gaseous SiF(OH)3, name: fluorotrihydroxysilane / ωB97M-V without VV10//ωB97X-D3(BJ) / net dipole moment: 2.07 D
gaseous Rh(allyl)(CO)2, name: (allyl)dicarbonylrhodium / ωB97M-V without VV10//ωB97X-D3(BJ) / net dipole moment: 1.98 D